Relaxed structures from a DFT study of interstitial H in amorphous In-W-Zn oxide (In:W:Zn = 3:1:2)

They can include metastable forms and reference structures, such as a clean host or a free molecule. Learned potentials proposed many of the starting structures, and made any amorphous part.

A periodic cell (In30O95W10Zn20), relaxed in r2SCAN:
155
Lattice="12.5605 0 0 0 12.5605 0 0 0 12.5605" pbc="T T T"
Zn 4.637 4.901 0.04
O 11.365 7.342 0.174
In 4.6 10.92 0.17
In 1.544 4.793 0.504
O 4.781 1.045 0.583
Zn 2.701 8.106 0.683
O 0.973 9.296 0.682
O 6.532 11.788 0.663
In 10.828 4.703 0.849
O 12.192 0.316 0.926
O 6.463 4.36 0.87
In 8.043 2.908 1.03
O 9.837 11.832 1.228
Zn 5.722 7.855 1.384
W 11.829 8.627 1.353
O 3.503 4.267 1.498
O 2.101 6.559 1.487
O 4.185 9.172 1.46
In 3.224 2.153 1.6
O 7.484 6.996 1.625
In 1.331 11.419 1.651
O 10.166 2.859 1.85
O 7.602 1.13 2.027
O 10.131 8.975 2.006
W 5.95 0.283 2.119
O 0.262 4.139 2.087
Zn 11.147 1.264 2.443
O 9.977 5.686 2.445
O 2.157 0.562 2.476
O 12.174 10.442 2.541
O 4.723 11.481 2.48
O 12.377 7.561 2.618
O 5.112 6.621 2.772
O 5.001 1.745 2.888
In 6.532 5.102 2.893
In 3.245 5.851 3.079
In 8.928 7.516 3.058
O 7.78 3.459 3.184
In 10.097 10.839 3.213
O 2.292 10.427 3.269
O 5.92 9.198 3.483
W 4.032 9.76 3.557
O 12.481 2.041 3.731
O 2.433 2.938 3.664
In 9.746 4.037 3.692
O 10.081 0.321 3.831
W 0.651 3.716 3.826
O 6.748 12.325 3.863
O 1.505 5.435 4.117
O 3.49 8.167 4.089
O 8.691 9.517 4.156
In 8.195 1.33 4.33
O 4.759 4.677 4.389
O 7.51 6.357 4.359
In 1.837 0.909 4.504
O 11.665 4.525 4.522
In 12.247 6.628 4.54
Zn 5.825 7.495 4.472
Zn 7.037 10.478 4.461
In 4.462 2.69 4.635
In 0.54 10.272 4.645
O 10.22 7.155 4.82
O 0.675 8.319 5.122
O 4.38 10.665 5.058
O 11.026 10.551 5.173
O 0.409 12.271 5.218
O 9.46 2.759 5.285
O 6.406 2.323 5.526
O 3.594 1.155 5.683
Zn 11.03 12.539 5.742
O 1.149 3.357 5.849
Zn 8.655 6.196 5.88
In 9.944 8.968 5.998
O 8.662 0.061 6.173
Zn 4.822 5.366 6.205
Zn 4.717 12.14 6.216
O 5.302 7.261 6.346
O 2.023 10.369 6.528
O 6.929 10.475 6.492
O 0.195 5.901 6.683
O 2.863 5.414 6.755
O 8.422 7.83 6.889
Zn 0.794 7.968 6.953
In 10.08 3.097 7.239
O 6.292 0.364 7.28
O 5.794 4.143 7.333
W 1.395 4.503 7.255
O 9.419 5.176 7.322
W 6.417 2.219 7.371
O 11.392 8.154 7.388
O 10.947 1.033 7.513
O 9.58 10.562 7.544
W 8.124 11.555 7.517
Zn 3.784 7.602 7.558
In 6.641 8.545 7.557
Zn 11.077 6.252 7.73
O 1.517 0.516 7.821
O 12.063 3.587 7.851
O 3.827 11.972 7.941
O 8.024 2.519 7.961
W 1.789 11.277 8.016
O 2.43 3.201 8.238
O 2.09 7.952 8.242
Zn 3.349 1.365 8.333
Zn 0.089 1.719 8.277
O 4.848 8.98 8.55
O 0.115 10.832 8.475
O 5.218 2.21 8.796
Zn 11.634 9.301 8.888
Zn 8.594 6.013 9.031
O 7.346 10.133 9.014
O 0.983 5.147 9.104
O 8.337 12.551 9.079
O 4.25 6.339 9.215
Zn 10.081 0.899 9.298
In 5.454 4.677 9.356
O 7.257 7.599 9.429
In 4.892 10.868 9.406
O 10.038 2.855 9.605
O 2.554 10.69 9.616
O 10.557 5.949 9.655
O 9.944 8.914 9.803
In 11.748 4.077 10.001
In 1.878 6.862 9.994
O 7.387 4.906 10.148
O 0.45 2.271 10.172
O 3.121 1.346 10.344
O 0.177 8.339 10.287
In 2.391 3.421 10.397
W 8.278 9.022 10.394
In 4.865 7.863 10.53
Zn 8.478 3.321 10.611
O 5.701 12.341 10.6
Zn 11.172 7.3 10.846
O 4.623 3.696 11.005
In 5.129 1.68 11.123
O 10.031 0.127 11.161
O 5.379 9.745 11.208
In 1.354 9.919 11.183
O 2.511 5.306 11.31
O 2.837 8.285 11.292
O 0.135 11.742 11.268
In 7.676 12.389 11.305
In 1.418 0.804 11.495
O 8.316 10.447 11.483
O 7.442 1.922 11.617
O 8.413 7.733 11.651
O 12.227 4.742 11.943
O 5.471 6.688 12.182
O 9.035 4.382 12.3
In 7.517 5.928 12.305
O 11.169 10.031 12.364
W 11.011 11.808 12.433
O 1.942 2.58 12.527
O 2.56 11.486 12.454

A periodic cell (HIn30O95W10Zn20, charge +1), relaxed in r2SCAN:
156
Lattice="12.5605 0 0 0 12.5605 0 0 0 12.5605" pbc="T T T"
Zn 4.728 4.921 0.062
O 11.493 7.25 0.285
In 4.495 11.028 0.262
O 4.716 0.931 0.536
In 1.577 4.772 0.497
Zn 2.697 8.113 0.682
O 0.986 9.313 0.702
O 6.545 11.788 0.673
In 10.854 4.729 0.848
O 12.144 0.299 0.893
O 6.55 4.455 0.897
In 8.072 2.946 1.036
O 9.786 11.78 1.176
Zn 5.731 7.907 1.389
W 11.884 8.604 1.404
O 3.543 4.255 1.476
O 2.116 6.547 1.468
O 7.559 7.251 1.456
O 4.14 9.193 1.487
In 3.226 2.132 1.568
In 1.288 11.449 1.671
O 10.182 2.887 1.847
O 7.607 1.149 2.01
O 10.182 8.948 2.029
W 5.977 0.283 2.12
O 0.276 4.167 2.092
Zn 11.161 1.292 2.429
O 9.972 5.699 2.443
O 2.138 0.578 2.492
O 4.704 11.497 2.488
O 12.165 10.477 2.552
O 12.48 7.638 2.73
O 5.032 1.792 2.813
O 5.153 6.62 2.758
In 6.481 5.027 2.959
In 8.899 7.517 3.013
In 3.26 5.867 3.061
In 10.057 10.861 3.149
O 7.794 3.438 3.205
O 2.253 10.433 3.292
O 5.88 9.189 3.474
O 2.44 2.964 3.64
W 3.992 9.748 3.553
O 12.49 2.069 3.736
In 9.765 4.05 3.689
O 10.064 0.341 3.772
W 0.681 3.745 3.819
O 6.736 12.333 3.848
O 1.513 5.47 4.123
O 3.442 8.151 4.095
O 8.634 9.533 4.095
In 8.194 1.356 4.306
O 7.503 6.355 4.337
O 4.755 4.667 4.387
Zn 6.975 10.482 4.449
In 1.8 0.923 4.516
O 11.678 4.537 4.539
Zn 5.823 7.502 4.477
In 4.456 2.665 4.6
In 12.194 6.619 4.568
In 0.49 10.317 4.634
O 10.156 7.168 4.816
O 4.371 10.66 5.04
O 10.966 10.591 5.105
O 9.49 2.747 5.253
O 0.328 8.411 5.304
O 0.382 12.292 5.276
O 6.391 2.363 5.516
O 3.584 1.14 5.645
Zn 10.97 12.549 5.71
O 1.196 3.37 5.849
Zn 8.636 6.231 5.908
In 9.848 9.02 5.862
O 8.646 0.113 6.122
Zn 4.878 5.373 6.198
Zn 4.716 12.129 6.204
O 5.315 7.275 6.362
O 2.05 10.34 6.47
O 6.882 10.493 6.467
O 0.307 5.968 6.656
O 2.919 5.43 6.771
Zn 1.136 7.912 6.827
O 8.393 7.85 6.975
O 6.28 0.39 7.245
In 10.091 3.03 7.202
W 1.478 4.481 7.27
O 9.479 5.121 7.265
W 6.42 2.244 7.362
O 5.848 4.189 7.351
O 9.546 10.582 7.397
O 10.941 1.026 7.511
O 10.983 8.001 7.545
W 8.101 11.584 7.463
In 6.601 8.594 7.6
Zn 11.269 5.972 7.719
Zn 3.834 7.571 7.653
O 1.492 0.513 7.789
O 12.064 3.62 7.822
H 10.081 7.963 7.928
W 1.728 11.27 7.937
O 3.784 11.976 7.907
O 8.033 2.528 7.957
Zn 0.08 1.72 8.241
O 2.477 3.187 8.233
Zn 3.36 1.337 8.326
O 2.106 7.968 8.318
O 0.053 10.755 8.302
O 4.814 9.063 8.543
O 5.207 2.237 8.763
Zn 11.714 9.22 8.923
O 7.434 10.153 8.967
O 8.346 12.544 9.03
O 1.012 5.133 9.07
Zn 8.84 5.568 9.084
Zn 10.062 0.875 9.297
O 4.268 6.371 9.255
In 5.478 4.721 9.37
In 4.761 10.941 9.44
O 10.049 2.834 9.626
O 10.701 5.861 9.627
O 2.425 10.723 9.574
O 6.967 7.787 9.737
O 9.911 9.275 9.663
In 11.804 4.002 10.036
In 1.818 6.833 10.047
O 0.499 2.236 10.127
O 7.428 4.892 10.141
O 3.165 1.31 10.338
O 0.077 8.265 10.349
W 8.29 9.023 10.328
In 2.462 3.374 10.423
O 5.813 12.397 10.464
In 4.862 7.937 10.569
Zn 8.489 3.249 10.675
O 4.685 3.693 11.021
Zn 10.977 7.26 10.974
O 9.936 0 11.134
In 5.191 1.669 11.116
In 1.303 9.897 11.184
O 5.071 9.894 11.234
O 0.069 11.729 11.198
O 2.519 5.268 11.288
O 8.942 7.489 11.295
O 2.769 8.268 11.29
In 7.69 12.297 11.335
In 1.426 0.757 11.461
O 8.081 10.218 11.622
O 7.462 1.887 11.665
O 12.265 4.682 11.956
O 5.513 6.724 12.184
O 9.068 4.403 12.284
In 7.618 6.048 12.265
O 11.181 9.98 12.387
O 2.447 11.532 12.447
W 10.995 11.755 12.408
O 1.943 2.55 12.503

A periodic cell (HIn30O95W10Zn20, charge +1), relaxed in HSE06:
156
Lattice="12.5605 0 0 0 12.5605 0 0 0 12.5605" pbc="T T T"
Zn 4.761 4.891 0.072
O 11.499 7.287 0.263
In 4.493 10.964 0.295
In 1.566 4.763 0.478
O 4.746 1.01 0.552
O 6.502 11.8 0.642
Zn 2.68 8.102 0.683
O 0.986 9.314 0.693
O 12.136 0.296 0.904
O 6.559 4.469 0.939
In 10.835 4.699 0.851
In 8.055 2.953 1.039
O 9.799 11.773 1.185
Zn 5.73 7.88 1.419
W 11.885 8.611 1.396
O 3.537 4.235 1.461
O 2.137 6.514 1.452
O 7.566 7.263 1.469
O 4.137 9.165 1.508
In 3.215 2.129 1.575
In 1.298 11.444 1.667
O 10.171 2.88 1.847
O 7.575 1.154 1.956
O 10.195 8.945 2.032
W 5.962 0.301 2.09
O 0.302 4.14 2.089
Zn 11.162 1.29 2.437
O 9.953 5.677 2.43
O 2.124 0.581 2.481
O 12.179 10.467 2.54
O 4.72 11.495 2.467
O 12.472 7.625 2.698
O 5.004 1.764 2.839
O 5.144 6.593 2.787
In 6.488 5.011 3.002
In 3.266 5.81 3.033
In 8.912 7.513 3.007
O 7.795 3.415 3.213
In 10.073 10.857 3.151
O 2.268 10.433 3.277
O 5.877 9.194 3.49
W 4 9.753 3.566
O 2.434 2.958 3.656
In 9.766 4.032 3.677
O 10.057 0.332 3.774
O 12.489 2.084 3.754
W 0.679 3.749 3.816
O 6.756 12.357 3.809
O 1.523 5.458 4.102
O 3.458 8.187 4.135
O 8.644 9.548 4.082
In 8.199 1.347 4.313
O 7.515 6.351 4.331
O 4.761 4.641 4.401
Zn 6.984 10.506 4.434
In 1.803 0.921 4.496
O 11.678 4.556 4.496
In 12.199 6.63 4.549
Zn 5.825 7.5 4.487
In 4.449 2.65 4.609
In 0.501 10.309 4.618
O 10.166 7.189 4.796
O 4.372 10.688 5.028
O 10.984 10.578 5.094
O 0.394 12.281 5.23
O 9.485 2.752 5.25
O 0.381 8.403 5.263
O 6.37 2.367 5.542
O 3.558 1.146 5.648
Zn 10.996 12.545 5.705
O 1.165 3.404 5.85
In 9.842 9.032 5.843
Zn 8.654 6.252 5.908
O 8.626 0.114 6.129
Zn 4.875 5.364 6.214
Zn 4.694 12.142 6.224
O 5.339 7.265 6.38
O 2.039 10.36 6.491
O 6.903 10.498 6.471
O 0.295 5.971 6.62
O 2.905 5.406 6.786
Zn 1.159 7.868 6.796
O 8.403 7.873 6.961
In 10.088 3.033 7.195
O 6.28 0.394 7.253
W 1.455 4.493 7.274
O 9.485 5.119 7.26
W 6.414 2.238 7.373
O 5.843 4.182 7.381
O 9.56 10.6 7.385
O 10.94 1.045 7.508
O 10.985 8.006 7.527
W 8.114 11.58 7.463
In 6.619 8.607 7.602
Zn 11.277 5.974 7.729
Zn 3.869 7.594 7.681
O 1.48 0.504 7.794
O 12.048 3.633 7.828
H 10.079 7.967 7.89
O 3.768 11.97 7.928
O 8.022 2.529 7.955
W 1.734 11.274 7.954
Zn 0.081 1.737 8.245
O 2.421 3.197 8.249
Zn 3.343 1.341 8.331
O 2.121 7.96 8.297
O 0.068 10.77 8.326
O 4.847 9.082 8.556
O 5.189 2.224 8.749
Zn 11.712 9.225 8.902
O 0.961 5.19 9.029
O 7.478 10.141 8.953
O 8.352 12.533 9.026
Zn 8.849 5.55 9.079
Zn 10.052 0.892 9.299
O 4.294 6.38 9.276
In 5.49 4.731 9.383
In 4.734 10.941 9.466
O 10.048 2.848 9.636
O 10.698 5.863 9.639
O 2.424 10.72 9.59
O 6.974 7.808 9.738
O 9.916 9.23 9.675
In 11.802 4.01 10.039
In 1.82 6.846 10.026
O 0.495 2.248 10.14
O 7.43 4.896 10.141
O 3.156 1.309 10.346
O 0.093 8.281 10.331
W 8.295 9.023 10.331
In 2.46 3.352 10.429
O 5.807 12.403 10.444
In 4.875 7.933 10.585
Zn 8.481 3.253 10.685
O 4.685 3.688 11.01
Zn 10.969 7.29 10.956
In 5.184 1.662 11.114
O 2.455 5.244 11.247
In 1.304 9.89 11.187
O 5.064 9.886 11.241
O 0.088 11.734 11.235
O 9.943 12.557 11.152
O 8.912 7.504 11.317
O 2.771 8.256 11.286
In 7.673 12.304 11.323
In 1.426 0.758 11.469
O 8.079 10.236 11.598
O 7.452 1.883 11.654
O 12.239 4.657 11.973
O 5.526 6.713 12.189
O 9.043 4.402 12.305
In 7.623 6.06 12.295
O 11.185 9.996 12.393
W 10.995 11.761 12.422
O 1.945 2.536 12.505
O 2.475 11.529 12.466

A periodic cell (HIn30O95W10Zn20, charge +1), relaxed in r2SCAN:
156
Lattice="12.5605 0 0 0 12.5605 0 0 0 12.5605" pbc="T T T"
Zn 4.691 4.835 0.05
In 4.662 11.034 0.093
O 11.377 7.317 0.271
In 1.582 4.819 0.484
O 4.784 0.962 0.553
Zn 2.772 8.134 0.651
O 1.012 9.284 0.657
O 6.615 11.746 0.674
O 12.243 0.308 0.87
O 6.508 4.315 0.89
In 10.864 4.678 0.862
In 8.084 2.888 1.049
O 9.898 11.851 1.222
Zn 5.778 7.855 1.322
O 4.289 9.228 1.31
O 2.153 6.589 1.442
W 11.872 8.642 1.375
O 3.522 4.26 1.487
In 3.252 2.145 1.552
O 7.526 6.971 1.608
In 1.365 11.414 1.609
O 10.194 2.848 1.849
O 7.654 1.111 2.002
O 0.271 4.171 2.032
O 10.165 8.991 2.016
W 6.002 0.27 2.126
O 2.194 0.56 2.427
Zn 11.165 1.234 2.414
O 9.977 5.669 2.439
O 12.214 10.463 2.529
O 4.751 11.487 2.466
O 5.161 6.622 2.724
O 12.44 7.617 2.665
O 5.057 1.755 2.837
In 6.58 5.108 2.906
In 3.283 5.884 3.048
In 8.964 7.517 3.052
O 7.804 3.442 3.207
O 2.328 10.42 3.216
In 10.13 10.846 3.208
O 5.95 9.205 3.44
W 4.076 9.778 3.499
O 2.455 2.95 3.618
O 12.509 2.06 3.662
In 9.773 4.03 3.7
O 10.1 0.324 3.839
W 0.68 3.734 3.783
O 6.77 12.313 3.842
O 3.524 8.162 3.975
O 1.539 5.445 4.072
O 8.732 9.507 4.16
In 1.837 0.928 4.442
In 8.22 1.33 4.354
O 4.802 4.694 4.381
O 7.533 6.396 4.379
Zn 5.826 7.503 4.442
Zn 7.076 10.459 4.446
O 11.701 4.539 4.486
In 4.481 2.705 4.585
In 12.286 6.636 4.556
In 0.584 10.28 4.623
O 10.245 7.157 4.835
O 4.37 10.634 5.032
O 0.658 8.34 5.173
O 11.066 10.568 5.165
O 0.436 12.283 5.184
O 9.49 2.76 5.288
O 6.386 2.262 5.529
O 3.586 1.176 5.622
Zn 11.064 12.545 5.728
O 1.16 3.364 5.803
Zn 8.681 6.251 5.907
In 10.005 8.987 5.985
Zn 4.662 12.161 6.128
O 8.557 0.085 6.171
Zn 4.845 5.351 6.211
O 5.319 7.266 6.338
O 6.902 10.434 6.434
O 1.992 10.348 6.527
O 2.879 5.395 6.742
O 0.21 5.887 6.679
O 8.504 7.874 7.005
Zn 0.738 8.03 7.016
In 10.065 3.088 7.244
W 1.405 4.489 7.23
O 6.217 0.304 7.309
O 5.729 4.055 7.341
O 9.409 5.175 7.329
W 6.391 2.169 7.373
O 10.927 1.007 7.488
Zn 3.781 7.563 7.533
O 11.365 8.139 7.462
O 9.518 10.576 7.505
W 8.056 11.545 7.516
In 6.641 8.548 7.556
Zn 11.091 6.215 7.723
O 12.067 3.56 7.823
O 1.423 0.414 7.907
O 8.002 2.487 7.93
O 3.767 11.984 7.853
W 1.718 11.183 8.053
O 2.427 3.146 8.205
O 2.104 7.947 8.235
Zn 3.281 1.326 8.313
Zn 0.062 1.699 8.264
O 0.095 10.614 8.546
H 9.289 8.527 8.602
O 4.824 8.918 8.635
O 5.252 2.132 8.864
O 7.127 10.284 8.944
O 1.016 5.108 9.085
Zn 8.617 5.997 9.059
Zn 11.492 9.147 9.111
In 4.982 10.914 9.139
O 8.294 12.555 9.094
O 4.255 6.254 9.165
Zn 10.065 0.852 9.263
In 5.463 4.594 9.378
O 7.225 7.562 9.429
O 9.552 8.845 9.494
O 10.021 2.822 9.568
O 10.587 5.891 9.646
O 2.608 10.652 9.593
In 11.748 4.017 9.966
In 1.943 6.836 9.963
O 0.445 2.266 10.168
O 7.4 4.875 10.158
O 3.109 1.312 10.328
In 2.403 3.407 10.372
O 0.197 8.227 10.367
In 4.906 7.742 10.494
Zn 8.462 3.258 10.59
W 7.889 8.982 10.663
O 5.521 12.028 10.803
O 4.618 3.632 11.024
Zn 11.459 6.888 11.005
O 10.084 0.168 11.146
In 5.111 1.584 11.091
O 2.963 8.321 11.25
In 1.387 9.899 11.163
O 0.161 11.714 11.225
O 2.532 5.303 11.283
O 6.146 9.281 11.316
In 7.693 12.348 11.278
O 8.553 10.485 11.396
In 1.4 0.802 11.491
O 7.366 1.85 11.539
O 8.519 7.711 11.725
O 12.205 4.899 11.869
O 5.512 6.593 12.155
O 9.072 4.312 12.282
In 7.559 5.861 12.317
O 11.202 10.015 12.344
O 2.591 11.458 12.407
W 11.038 11.794 12.396
O 1.944 2.598 12.497

A periodic cell (HIn30O95W10Zn20, charge +1), relaxed in HSE06:
156
Lattice="12.5605 0 0 0 12.5605 0 0 0 12.5605" pbc="T T T"
Zn 4.738 4.804 0.069
In 4.594 11.102 0.143
O 11.384 7.33 0.277
O 4.755 0.934 0.536
In 1.593 4.8 0.47
Zn 2.758 8.143 0.659
O 1.004 9.282 0.659
O 6.574 11.69 0.659
O 12.218 0.306 0.89
In 10.874 4.685 0.874
O 6.55 4.346 0.963
In 8.136 2.955 1.092
O 9.892 11.83 1.236
O 4.278 9.241 1.31
O 2.188 6.558 1.414
Zn 5.784 7.875 1.365
W 11.873 8.643 1.381
In 3.254 2.123 1.54
O 3.535 4.229 1.477
O 7.543 7.045 1.596
In 1.345 11.423 1.619
O 7.606 1.124 1.729
O 10.221 2.871 1.87
O 0.31 4.166 2.038
O 10.186 8.986 2.031
W 6.046 0.28 2.099
O 2.178 0.57 2.419
Zn 11.179 1.248 2.435
O 9.926 5.641 2.426
O 12.217 10.459 2.532
O 4.767 11.5 2.451
O 5.18 6.588 2.746
O 12.447 7.613 2.653
O 5.088 1.743 2.812
In 6.579 5.057 2.983
In 3.301 5.859 3.014
In 8.968 7.519 3.048
O 7.83 3.365 3.248
O 2.332 10.442 3.21
In 10.136 10.859 3.213
O 5.95 9.213 3.442
W 4.08 9.803 3.471
O 2.466 2.946 3.629
O 12.525 2.087 3.684
In 9.802 4.027 3.715
O 6.878 12.354 3.749
O 10.084 0.344 3.844
W 0.707 3.748 3.785
O 3.535 8.196 3.931
O 1.575 5.444 4.061
O 8.748 9.526 4.14
In 1.839 0.927 4.425
In 8.25 1.363 4.446
O 4.832 4.646 4.393
O 11.727 4.57 4.446
O 7.547 6.37 4.366
Zn 5.829 7.507 4.441
Zn 7.085 10.467 4.435
In 4.493 2.663 4.565
In 12.306 6.651 4.553
In 0.59 10.283 4.615
O 10.26 7.169 4.811
O 4.371 10.649 5
O 0.669 8.352 5.159
O 11.075 10.576 5.155
O 0.451 12.28 5.162
O 9.51 2.809 5.331
O 3.58 1.158 5.593
O 6.373 2.257 5.561
O 1.145 3.402 5.806
Zn 11.094 12.543 5.75
Zn 8.699 6.276 5.909
In 10.014 8.996 5.96
O 8.522 0.108 6.192
Zn 4.851 5.329 6.222
Zn 4.625 12.143 6.156
O 5.328 7.251 6.338
O 6.883 10.451 6.418
O 1.975 10.352 6.554
O 0.213 5.895 6.653
O 2.879 5.369 6.765
O 8.492 7.921 6.941
Zn 0.748 8.033 7.003
W 1.392 4.505 7.24
O 6.202 0.307 7.323
In 10.059 3.103 7.29
O 9.411 5.191 7.341
W 6.374 2.163 7.397
O 5.731 4.047 7.381
O 11.37 8.146 7.439
O 10.924 1.021 7.505
In 6.642 8.556 7.542
O 9.493 10.592 7.469
W 8.036 11.544 7.517
Zn 3.802 7.548 7.563
Zn 11.107 6.221 7.729
O 12.056 3.576 7.833
O 1.422 0.412 7.916
O 3.753 11.959 7.884
O 7.974 2.481 7.957
W 1.712 11.187 8.069
O 2.376 3.15 8.221
O 2.108 7.92 8.23
Zn 3.264 1.319 8.339
Zn 0.066 1.718 8.268
O 0.089 10.641 8.547
H 9.298 8.539 8.57
O 4.84 8.898 8.655
O 5.207 2.11 8.848
O 7.106 10.291 8.908
O 0.977 5.15 9.056
Zn 8.63 5.977 9.08
Zn 11.495 9.158 9.088
O 8.288 12.526 9.092
O 4.279 6.25 9.189
In 4.97 10.884 9.153
Zn 10.04 0.852 9.279
In 5.48 4.606 9.406
O 7.281 7.56 9.376
O 9.561 8.861 9.456
O 10.018 2.831 9.583
O 2.576 10.636 9.605
O 10.603 5.889 9.654
In 11.748 4.025 9.977
In 1.92 6.843 9.961
O 0.441 2.284 10.181
O 7.4 4.879 10.184
O 3.094 1.311 10.348
In 2.408 3.389 10.376
O 0.191 8.242 10.364
In 4.879 7.729 10.526
Zn 8.432 3.237 10.598
W 7.905 8.947 10.632
O 5.472 11.99 10.812
O 4.624 3.622 11.024
Zn 11.445 6.912 11.007
In 5.108 1.568 11.08
O 10.081 0.153 11.174
O 2.482 5.279 11.247
O 2.942 8.304 11.249
In 1.364 9.902 11.176
O 6.186 9.212 11.268
O 8.536 10.466 11.349
O 0.149 11.727 11.252
In 7.641 12.309 11.29
O 7.306 1.804 11.428
In 1.376 0.812 11.493
O 8.555 7.688 11.68
O 12.195 4.883 11.889
O 5.522 6.573 12.164
O 9.067 4.318 12.3
In 7.571 5.891 12.363
O 11.206 10.023 12.363
O 2.545 11.464 12.422
W 11.026 11.793 12.418
O 1.941 2.586 12.502

A periodic cell (HIn30O95W10Zn20, charge +1), relaxed in r2SCAN:
156
Lattice="12.5605 0 0 0 12.5605 0 0 0 12.5605" pbc="T T T"
Zn 4.754 4.906 0.062
In 4.525 10.98 0.209
O 11.432 7.291 0.358
In 1.585 4.783 0.489
O 4.729 0.999 0.552
O 6.5 11.77 0.649
Zn 2.666 8.109 0.719
O 0.986 9.337 0.728
O 12.146 0.318 0.895
O 6.567 4.445 0.908
In 10.878 4.65 0.855
In 8.076 2.914 0.996
O 9.793 11.796 1.212
O 7.605 7.306 1.382
Zn 5.763 7.895 1.375
W 11.881 8.651 1.44
O 3.554 4.276 1.478
O 2.094 6.542 1.49
O 4.14 9.172 1.47
In 3.212 2.161 1.582
In 1.298 11.471 1.67
O 10.17 2.852 1.85
O 7.57 1.118 1.928
W 5.93 0.31 2.082
O 0.281 4.146 2.071
O 10.184 8.983 2.131
Zn 11.14 1.261 2.436
O 9.971 5.643 2.416
O 2.143 0.588 2.502
O 4.694 11.491 2.465
O 12.162 10.519 2.567
O 5.186 6.586 2.73
O 12.529 7.696 2.75
O 5.01 1.82 2.829
In 6.443 4.927 2.981
In 8.944 7.441 2.954
In 3.272 5.878 3.067
O 7.793 3.356 3.2
In 10.049 10.873 3.197
O 2.24 10.435 3.289
O 5.847 9.157 3.462
W 3.97 9.72 3.518
O 2.435 2.958 3.648
O 12.477 2.054 3.714
In 9.747 4.033 3.701
O 10.026 0.35 3.801
W 0.664 3.723 3.812
O 6.685 12.42 3.851
O 3.401 8.126 4.035
O 8.438 9.559 4.012
O 1.519 5.452 4.115
O 7.559 6.274 4.243
In 8.158 1.388 4.329
O 4.741 4.652 4.398
Zn 5.902 7.457 4.442
Zn 6.763 10.591 4.44
In 1.786 0.92 4.528
O 11.677 4.531 4.506
In 4.428 2.647 4.63
In 12.283 6.615 4.559
In 0.503 10.332 4.646
O 10.247 7.19 4.763
H 8.358 9.094 4.902
O 4.372 10.64 5.009
O 10.921 10.591 5.117
O 9.466 2.78 5.301
O 0.342 12.305 5.262
O 0.223 8.46 5.368
O 6.37 2.387 5.535
Zn 10.945 0.017 5.732
O 3.561 1.115 5.671
O 1.162 3.338 5.836
Zn 8.705 6.301 5.838
O 8.621 0.132 6.135
In 10.32 8.899 6.125
Zn 4.84 5.367 6.216
Zn 4.695 12.099 6.216
O 5.312 7.262 6.308
O 8.301 8.168 6.269
O 2.048 10.371 6.465
O 6.777 10.575 6.464
O 0.245 5.898 6.656
O 2.886 5.392 6.767
Zn 0.776 7.908 7.059
O 6.255 0.418 7.264
In 10.046 3.094 7.258
W 1.431 4.463 7.258
O 9.403 5.237 7.289
W 6.398 2.263 7.383
O 5.811 4.187 7.37
O 9.474 10.553 7.378
W 8.065 11.591 7.446
O 10.915 1.026 7.511
In 6.673 8.572 7.475
Zn 3.811 7.566 7.612
O 11.342 7.991 7.665
O 1.492 0.473 7.849
O 12.039 3.59 7.835
Zn 11.181 6.044 7.791
O 3.814 11.931 7.939
O 8.007 2.547 7.988
W 1.759 11.231 7.979
Zn 0.061 1.695 8.248
O 2.427 3.155 8.229
Zn 3.348 1.309 8.349
O 2.098 7.939 8.307
O 0.088 10.719 8.359
O 4.908 8.929 8.574
O 5.188 2.236 8.793
O 7.339 10.118 8.969
O 8.314 12.517 9.037
O 0.984 5.113 9.075
Zn 8.695 5.929 9.087
O 7.613 7.601 9.143
Zn 11.736 9.207 9.076
O 4.277 6.34 9.229
Zn 10.035 0.847 9.288
In 5.489 4.703 9.402
In 4.892 10.853 9.391
O 10.041 2.797 9.617
O 2.484 10.647 9.593
O 10.627 5.822 9.693
O 9.988 9.581 9.755
In 11.771 3.991 10.033
In 1.775 6.821 10.04
O 0.469 2.23 10.148
O 7.415 4.914 10.195
W 8.409 9.055 10.257
O 3.141 1.322 10.353
In 2.438 3.384 10.404
O 0.092 8.226 10.467
O 5.748 12.347 10.533
Zn 8.481 3.292 10.617
In 4.731 7.887 10.576
O 4.663 3.686 11.039
Zn 11.05 7.119 11.045
In 5.176 1.665 11.102
O 5.118 9.8 11.211
In 1.334 9.907 11.213
O 0.078 11.714 11.235
O 9.93 12.551 11.151
O 2.52 5.279 11.277
O 8.92 7.567 11.288
O 2.741 8.238 11.326
In 7.668 12.293 11.334
In 1.412 0.772 11.475
O 7.454 1.889 11.617
O 8.012 10.211 11.554
O 12.26 4.765 11.933
O 5.553 6.715 12.124
O 9.089 4.38 12.283
In 7.645 6.018 12.269
O 11.162 9.986 12.433
W 10.988 11.762 12.429
O 1.927 2.57 12.515
O 2.481 11.528 12.452
